Calculated properties

Q: What does GW (G0W0@PBEsol) give for cubic SrTiO3 (Pm-3m)?
A: The computed smallest direct gap is 3.717 eV.
Measurements on it find a smallest direct gap of 3.75 eV (cubic perovskite, Γ-Γ).

Task: estimate the AM05 result for hafnium (No. 225).
Answer: elastic constant C44 71.82 GPa, Drude plasma energy (mean over directions) 6.676 eV, resistivity times mean free path, ρλ (mean over directions) 5.862 10⁻¹⁶ Ω m², Poisson's ratio (Hill average) 0.320, longitudinal speed of sound in a polycrystal 3.576 km/s and transverse speed of sound in a polycrystal 1.839 km/s
When Hf (P63/mmc) is measured, the longitudinal speed of sound is 3840 m/s (polycrystal). When Hf (hcp, P63/mmc) is measured, the Poisson's ratio is 0.26 and the transverse speed of sound is 2000 m/s.

Task: estimate the PBE result for Al<sub>3</sub>Ni<sub>2</sub>Rh (No. 123).
Answer: volume 12.6 Å³ per atom

Q: What does GW (G0W0@PBE) give for hafnium oxide (No. 137) (at a pressure of 12 GPa)?
A: The computed band gap is 6.27 eV.
Experimentally, HfO2 (amorphous) at ambient pressure has a band gap of 5.7 eV (electron energy loss spectroscopy).